- monoclinic Tl2Al(BO3)3 in No. 15: r2SCAN+rVV10 energy of formation -2.17 eV per atom